Computed values

half-Heusler NbRuSb, N replacing Sb / r2SCAN with HSE06 band edges / transition level above valence band (0/-1): 0.73 eV / transition level below conduction band (0/-1): 0.29 eV
MgCdTe2 (Pmc21), Li on Mg's site / HSE06 (remark: further charges may be stable) / transition level above valence band (+1/-1): 0.29 eV / transition level below conduction band (+1/-1): 2.13 eV
Zn4Te3Se (P-43m), vacant Se site / DD-RSH-CAM / transition level above valence band (+2/0): 1.20 eV / transition level below conduction band (+2/0): 1.33 eV
α-quartz GeO2, Tb replacing Ge / HSE06 (remark: 4f levels left out) / transition level above valence band (+3/+2): 1.07 eV / transition level below conduction band (+3/+2): 4.52 eV / transition level above valence band (+2/+1): 1.39 eV / transition level below conduction band (+2/+1): 4.20 eV / transition level above valence band (+1/-1): 1.95 eV / transition level below conduction band (+1/-1): 3.64 eV
CsTmS2 (R-3m), H at an interstitial site / DD-RSH-CAM (remark: 4f levels left out) / transition level above valence band (+1/-1): 2.53 eV / transition level below conduction band (+1/-1): 1.15 eV
Ba3Sn2 (P4_32_12), In replacing Sn / r2SCAN with HSE06 band edges / transition level above valence band (+1/0): 0.24 eV / transition level below conduction band (+1/0): 0.51 eV / transition level above valence band (0/-1): 0.41 eV / transition level below conduction band (0/-1): 0.34 eV
monoclinic HfO2 (P2_1/c), Ca replacing Hf paired with Ti replacing Hf / r²SCAN (remark: the host may rearrange around Ca_Hf–Ti_Hf(+1); the host may rearrange around Ca_Hf–Ti_Hf(0)) / transition level above valence band (+1/0): -0.23 eV
BaGe2O5 (Cmce), Al replacing Ge, at (0, 0.17, 0.82), Wyckoff 8f / r2SCAN with HSE06 band edges (remark: further charges may be stable) / transition level above valence band (0/-1): 1.52 eV / transition level below conduction band (0/-1): 2.39 eV
β-Ga2O3, C replacing O paired with Ge replacing Ga / r²SCAN (remark: C_O–Ge_Ga(+5) may not be converged; the host may rearrange around C_O–Ge_Ga(+5)) / transition level above valence band (+5/+1): 0.81 eV
SrAgSF (P4/nmm), antisite Ag on the Sr sublattice / HSE06 (remark: The perfect crystal gains by a distortion that a defect or a carrier set off in another calculation, so it is probably unstable at 0 K, and these numbers are for the undistorted form) / transition level above valence band (0/-1): 0.05 eV / transition level below conduction band (0/-1): 2.27 eV
InGa3As4 (P-43m), Ga self-interstitial / r2SCAN+rVV10 with HSE06 band edges (remark: further charges may be stable) / transition level above valence band (+2/+1): 0.06 eV / transition level below conduction band (+2/+1): 0.94 eV / transition level above valence band (+1/0): 0.99 eV / transition level below conduction band (+1/0): 0.01 eV
4H-SiC (P63mc), Ga on Si's site next to Mg on Si's site / HSE06 (remark: at or just beyond a band edge in HSE06) / transition level above valence band (+1/0): -0.02 eV / transition level below conduction band (+1/0): 3.16 eV